First-principles data

a free-standing (112) film of 8 cation layers cut from tetragonal (P42/nmc) HfO2, indexed on a 3.6 × 3.6 × 5.2 Å cell, with 4 H2O taken up on each face per 36 Å² cell | r2SCAN+rVV10 (remark: not checked against measurements; it may have no barrier to the lower form; only metastable) | effective coordination number in cation layer 1 from the surface, averaged over both faces: 6.0 | effective coordination number in cation layer 2 from the surface, averaged over both faces: 6.3 | effective coordination number in cation layer 3 from the surface, averaged over both faces: 6.5 | effective coordination number in cation layer 4 from the surface, averaged over both faces: 6.3
free-standing (101) slab of polar orthorhombic (Pca21) ZrO<sub>2</sub> with 4 cation layers, P ∥ c, 1×2 cell, 1 O²⁻ moved (P− face → P+ face) per 74 Å² | r2SCAN+rVV10 (remark: not checked against measurements; it may have no barrier to the lower form; only metastable) | ECoN in cation layer 1 (numbered from the positive face of the polarization): 4.7 | ECoN in cation layer 2 (numbered from the positive face of the polarization): 6.4 | ECoN in cation layer 3 (numbered from the positive face of the polarization): 6.3 | ECoN in cation layer 4 (numbered from the positive face of the polarization): 4.8
free-standing (112) slab of tetragonal (P42/nmc) Hf<sub>0.5</sub>Zr<sub>0.5</sub>O<sub>2</sub> with 8 cation layers, Miller indices referred to a 3.6 × 3.6 × 5.2 Å cell, alternating Hf and Zr planes, 3 O each replaced by 2 F per surface per 37 Å² cell | r2SCAN+rVV10 (remark: not checked against measurements; the film left that phase as it relaxed, and what it became depends on the search) | effective coordination number in cation layer 1 from the surface, averaged over both faces: 5.7 | effective coordination number in cation layer 2 from the surface, averaged over both faces: 6.8 | effective coordination number in cation layer 3 from the surface, averaged over both faces: 7.25 | effective coordination number in cation layer 4 from the surface, averaged over both faces: 6.0